formula & space group & case & functional & remark & result \\
\hline
sapphire (Al₂O₃) & - & Cl_O–Zn_Al complex, charge +1, spin 1/2, about C1 symmetry, nucleus: Zn with 3 O at 1.84 to 1.90 Å and 1 Cl at 2.41 Å, part of the defect, 2.77 Å from the atom with the most spin & r2SCAN on HSE06 geometries & the isotropic part lacks core polarization & ⁶⁷Zn isotropic hyperfine interaction A_iso -2.92 MHz; Zn-67 anisotropic HFCC A_dip (A∥ = A_iso + 2A_dip) 0.85 MHz \\
gaseous Ru(CO)4(N2) & - & name: tetracarbonyl(dinitrogen)ruthenium & G0W0@ωB97X-D3(BJ)//ωB97X-D3(BJ) & not checked against measurements & vertical ionization energy from occupied level 7 (counted from the HOMO, degenerate levels as one) 17.4 eV; vertical ionization energy from occupied level 8 (counted from the HOMO, degenerate levels as one) 18.9 eV; vertical ionization energy from occupied level 9 (counted from the HOMO, degenerate levels as one) 19.2 eV; vertical ionization energy from occupied level 10 (counted from the HOMO, degenerate levels as one) 20.7 eV; vertical ionization energy from occupied level 11 (counted from the HOMO, degenerate levels as one) 34.9 eV; vertical ionization energy from occupied level 12 (counted from the HOMO, degenerate levels as one) 35.5 eV \\
first transition state in the aqueous cleavage of the Si-O bond of Si(OH)3-OCH3 (a cluster model of deposited SiO2) by H3PO4 & - & 3 further explicit waters, etchant at 1 mol/L, associative path; at this point: Si-O forms & ωB97M-V/SMD//B3LYP-D4 & - & Wiberg bond order between the central Si and the leaving O 0.63; net atomic charge of the silicon centre from intrinsic atomic orbitals 1.89 e; IAO-derived partial atomic charge on the O being displaced -0.72 e; Wiberg bond order (WBO) of the forming silicon–oxygen bond 0.27 \\
Si & Fd3̄m, cubic & Si-site Rh impurity at the 90-degree Shockley partial dislocation, Burgers vector 1/6⟨112⟩, line along ⟨110⟩, glide plane (111), core structure: glide set, with the single-period reconstruction, one defect per 15.4 Å of line & HSE06 on r2SCAN geometries & the same calculation in r2SCAN missed its lab check & segregation energy from the bulk (charge state +1) to the dislocation core (charge state -1), Fermi level at mid-gap, sign chosen so that positive means attraction 1.46 eV; segregation energy to the dislocation for charge state 0, sign chosen so that positive means attraction 1.23 eV; segregation energy to the dislocation for charge state -1, sign chosen so that positive means attraction 1.77 eV \\
Ti₃SiC₂ & P6₃/mmc, hexagonal & beryllium diffusing by the vacancy mechanism, on Si's site, paired with a vacancy of Si & r2SCAN & not checked against measurements & Eb(solute–vacancy), with Eb > 0 for attraction -0.02 eV \\
uncovered (110) surface of SnO₂ with the rutile structure & - & ordered monolayer of the carboxylic acid C5H10O2 (R-COOH → RCOO* + H*, R = butyl, H* on a surface anion), 3.11 molecules per nm², 2 per cell & rev-vdW-DF2 & not checked against measurements; sensitive to the slab's thickness & monolayer formation energy per molecule from the uncoated substrate and the vapor (negative values favorable) -2.63 eV; grafting energy per unit area from the vapour onto the ungrafted surface (negative = favourable) -8.2 eV/nm² \\
reaction SiF₃-OHf(OH)₃ + HF₂⁻ (aqueous Si–O cleavage, Hf silicate cluster model) & - & 3 further explicit waters, etchant at 1 mol/L, associative path & ωB97M-V/C-PCM//B3LYP-D4 & this method missed its lab check; the metal has fewer neighbors than in many solids, so may react far more easily than its film; the metal may hold too few waters; forms with a further bridge, which can be much lower, were left out & Gibbs free energy barrier at 25 °C (largest rise from the reactants or any preceding minimum) 49.8 kJ mol⁻¹; log10 of the pseudo-first-order Eyring rate constant per bond in s⁻¹ at 25 °C and 1 mol/L etchant 4.1 \\
initially bare W(110), after adding 14.2 O per nm² & - & one impact of a neutral 15 eV Ar atom, incident along the normal, aimed at a point 0.1 Å from the highest atom, which is O, on a line that passes 0.11 Å from O 1.2 Å above the top and 1.60 Å from W at the top, slab at 0 K, at the moment of the greatest force on the projectile & r2SCAN+rVV10 on r2SCAN geometries & not checked against measurements; one trajectory, not a mean & E_pot relative to the resting slab plus the isolated projectile 7.41 eV \\